Simulation summary

formula	space group	measured	theory	result
K2P3	Fmmm	-	GW (G₀W₀@r²SCAN)	calculated least direct gap 1.94 eV; quasiparticle weight at valence top 0.75; quasiparticle weight at conduction bottom 0.78
Ca1 Fe2 O4	Pmmn	Ca1 Fe2 O4 (orthorhombic, Pnma): band gap = 1.9 eV	HSE06	calculated least direct gap 2.49 eV